Calculated properties

- chlorinated monoclinic HfO2(-111), with 2.3 terminal Cl and 6.9 bridging Cl per nm², F atom (bonded to 2 Hf of the surface) of reacted HF (split into F (on Hf) and H (on Cl)), coverage 0.76 per nm²: r2SCAN ΔSCF on r2SCAN+rVV10 geometries (remark: not checked against measurements; other products may be lower) F 1s binding energy minus that of F bonded to H in gaseous HF -3.07 eV, initial-state component of the F 1s binding energy shift with respect to F bound to H in gaseous HF 0.92 eV, final-state relaxation contribution to the F 1s chemical shift from fluorine bonded to hydrogen in the free HF molecule -3.99 eV